DFT results

r²SCAN run on KGdTe2O8 [Cmcm] finished: mean atomic volume = 13.4 Å3/atom
r2SCAN+rVV10 run on Na2SrCdAs2 [Pmc21] finished: n-type DOS effective mass = 0.088 m0, conduction band effective density of states Nc at 300 K = 6.5e+17 cm⁻³, energy separation between the two lowest conduction bands = 0.86 eV, effective hole mass = 0.56 m0, m*_DOS,h = 1.5 m0, NV (300 K) = 4.6e+19 cm⁻³
r²SCAN run on NbSn [Cmcm] finished: Fermi-level density of states = 0.47 per eV per atom
r2SCAN+rVV10 run on Li₃ScBr₆ [C2] finished: number of 3d electrons per scandium atom in filled states = 1.5, number of 4p electrons per bromine atom in filled states = 5.6, centre of gravity of the occupied Br 4p states with respect to the top of the valence band = -1.42 eV
r²SCAN run on LaAg₂Sn₂ [C2/m] finished: bandgap calculated with spin–orbit coupling (SOC) = 0.00 eV
r2SCAN+rVV10 run on Na2LaTmTe4 [P2/m] finished: valence-band separation Ev1 − Ev2 = 0.00 eV
r²SCAN run on ScIr₂Ga [P4/mmm] finished: Fermi-level density of states = 0.17 per eV per atom
r²SCAN run on CaSc₂TiO₆ [R3] finished: Ti–O nearest-neighbor distance = 1.93 Å, Sc–O nearest-neighbor distance = 2.02 Å, Ca–O nearest-neighbor distance = 2.24 Å